Calculated properties

CoSi2 [Fm-3m], F trapped at a vacancy of Co, F next to 2 Si, including the vacancy's formation, F taken from F2 gas, removed Co referred to the pure element | RPBE on rescaled r2SCAN geometries (remark: not checked against measurements) | heat of solution without zero-point correction 0.63 eV | solution energy E_sol with r²SCAN ZPE 0.65 eV
TiSi2 [Fddd], Sb on Si's site | RPBE on r2SCAN geometries (remark: not checked against measurements) | dissolution energy of Sb with elemental bulk Sb and Si as reference states 1.14 eV